Calculated properties

According to HISS, rhombohedral RbSbTe$_2$ (space group R3m, #160) has a theoretical E$_g$ of 1.2 eV.
According to HSEsol+SOC, tetragonal Ti$_4$MoC$_4$ (space group I4/m, #87) has a theoretical E$_g$ of 0.0 eV.